Task: estimate the r²SCAN result for an Al interstitial defect (Alᵢ) in Ti₈GaN₄ in I4/m.
Answer: voltage for one added Al atom -0.64 V, volume that one added Al atom takes up 16.1 Å³ and change of the cell's net moment with one Al atom added 0.00 μB

Task: estimate the r²SCAN result for an Al interstitial defect (Alᵢ) in V₅SiC₂ in I4/mcm (remark: with one C atom pushed out of its site).
Answer: voltage for one added Al atom -1.49 V and volume that one added Al atom takes up 16.9 Å³

Task: estimate the r²SCAN result for an Al interstitial defect (Alᵢ) in scandium carbodiimide in R3̄c (remark: with one Sc atom pushed out of its site, may include the filling of a band).
Answer: voltage for one added Al atom -0.52 V

Q: What does r2SCAN+U give for an Al interstitial defect (Alᵢ) in CoLa₈BaSi₆O₂₆ in P3?
A: The voltage for one added Al atom is -0.22 V, the volume that one added Al atom takes up is 34.2 Å³ and the change of the cell's net moment with one Al atom added is -3 μB.

Task: estimate the r²SCAN result for interstitial Al in Zr6N in P-31m.
Answer: voltage for one added Al atom -0.48 V, volume that one added Al atom takes up 18.6 Å³ and change of the cell's net moment with one Al atom added 0.00 μB

Task: estimate the r²SCAN result for an Al interstitial defect (Alᵢ) in GaCo₅ in C2/m (remark: with one Co atom pushed out of its site).
Answer: voltage for one added Al atom -0.98 V and volume that one added Al atom takes up 18.5 Å³

Q: What does r²SCAN give for an Al interstitial defect (Alᵢ) in Ti₅Ge₄ in Pnma?
A: The voltage for one added Al atom is -1.03 V, the volume that one added Al atom takes up is 23.9 Å³ and the change of the cell's net moment with one Al atom added is 0.00 μB.

Q: What does r²SCAN give for interstitial Al in CaGd4O7 in P-1?
A: The voltage for one added Al atom is -1.22 V, the volume that one added Al atom takes up is 10.7 Å³ and the change of the cell's net moment with one Al atom added is -1 μB.

Q: What does r2SCAN+rVV10 give for interstitial Al in In2Se2S in I41md (remark: may include the filling of a band)?
A: The voltage for one added Al atom is 0.05 V.

Task: estimate the r²SCAN result for an Al interstitial defect (Alᵢ) in chromium dinitride in P6₃/mmc (remark: may include the filling of a band).
Answer: voltage for one added Al atom -1.82 V

Task: estimate the r²SCAN result for interstitial Al in Zr8C4O3 in C2/m (remark: with one O atom pushed out of its site).
Answer: voltage for one added Al atom -1.10 V and volume that one added Al atom takes up 16.9 Å³

Task: estimate the r²SCAN result for interstitial Al in BaCu10P4 in C2/m (remark: with one Cu atom pushed out of its site).
Answer: voltage for one added Al atom -0.01 V and volume that one added Al atom takes up 23.6 Å³

Task: estimate the r²SCAN result for an Al interstitial defect (Alᵢ) in CoFe₇ in Im3̄m (remark: with one Fe atom pushed out of its site, sensitive to the k-mesh).
Answer: voltage for one added Al atom -1.46 V

Q: What does r²SCAN give for an Al interstitial defect (Alᵢ) in calcium hexafluorosilicate in Fm3̄m?
A: The voltage for one added Al atom is -0.67 V, the volume that one added Al atom takes up is -18.1 Å³ and the change of the cell's net moment with one Al atom added is 1 μB.

Task: estimate the r²SCAN result for interstitial Al in Fe5Ga in Cmmm (remark: with one Fe atom pushed out of its site).
Answer: voltage for one added Al atom -1.13 V and volume that one added Al atom takes up 23.1 Å³

Task: estimate the r²SCAN result for an Al interstitial defect (Alᵢ) in ScCa₂O₃ in Immm.
Answer: voltage for one added Al atom -1.91 V, volume that one added Al atom takes up 42.0 Å³ and change of the cell's net moment with one Al atom added 0.00 μB

Q: What does r²SCAN give for interstitial Al in β-Si3N4 in P63/m (remark: with one Si atom pushed out of its site)?
A: The voltage for one added Al atom is -1.48 V and the volume that one added Al atom takes up is 8.6 Å³.

Task: estimate the r²SCAN result for an Al interstitial defect (Alᵢ) in m-Ni₄B₃.
Answer: voltage for one added Al atom -0.59 V, volume that one added Al atom takes up 17.4 Å³ and change of the cell's net moment with one Al atom added 0.00 μB

Q: What does r²SCAN give for an Al interstitial defect (Alᵢ) in V₃Ti₂C₄ in C2/m (remark: with one C atom pushed out of its site)?
A: The voltage for one added Al atom is -1.53 V and the volume that one added Al atom takes up is 16.2 Å³.

Q: What does r²SCAN give for interstitial Al (Alᵢ) in Al₄Si in I4/m (remark: with one Si atom pushed out of its site)?
A: The voltage for one added Al atom is -0.52 V and the volume that one added Al atom takes up is 33.5 Å³.